BaCa₂P₂O₈ (space group R3̄); r²SCAN; ΔEf -3.10 eV per atom
AgSrBa₂ (space group P2₁2₁2₁); r²SCAN; ΔEf -0.14 eV per atom
PtLaGe (space group I4₁md); r²SCAN; ΔEf -1.21 eV per atom
Ni₆BAs₂ (space group P6̄2m); r²SCAN; ΔEf -0.27 eV per atom
InAuCu₂S₄ (space group I4̄2m); r²SCAN; ΔEf -0.34 eV per atom
Au₂PdLa₃ (space group Cmmm); r²SCAN; ΔEf -0.80 eV per atom
ZrTi4In (space group Cmmm); r²SCAN; ΔEf -0.12 eV per atom
RhNi₈Te₈ (space group Fm3̄m); r²SCAN; ΔEf -0.22 eV per atom
Pd₃MnHf₄ (space group P4/mmm); r²SCAN; ΔEf -0.49 eV per atom
PtNi₈V₂ (space group C2/m); r²SCAN; ΔEf -0.18 eV per atom
ScHfAl (space group P63/mmc); r²SCAN; ΔEf -0.30 eV per atom
Cd₂SrK₂S₄ (space group C2/m); r2SCAN+rVV10; ΔEf -1.37 eV per atom